Simulation summary

According to r2SCAN, a neutral V$_\text{Ti}$ center (next to 4 Ni, 2 Pt, 5 Si and 4 Ti) in Ti$_2$PtNiSi$_2$ [#26] (24-atom cell, from the pure elements) (remark: doubtful: it includes the strain energy of another functional's geometry) has a defect formation enthalpy ΔH$_f$ of 3.42 eV.

At the r2SCAN+rVV10 level, a neutral P vacancy (site 5 of 8) in In2GaAlP4 [Cm] (32-atom cell, from the pure elements) (remark: doubtful: it includes the strain energy of another functional's geometry) shows a defect formation enthalpy ΔH$_f$ of 2.58 eV.

At the PBE level, a neutral Ge$_\text{i}$ center in PtPd$_3$SiGe$_3$ [#6] (32-atom cell, from the pure elements) shows a defect formation enthalpy ΔH$_f$ of 3.06 eV.

According to PBEsol, a neutral V$_\text{O}$ center in HfZrGe$_2$O$_8$ [#89] (24-atom cell, from the pure elements) has a defect formation enthalpy ΔH$_f$ of 4.17 eV.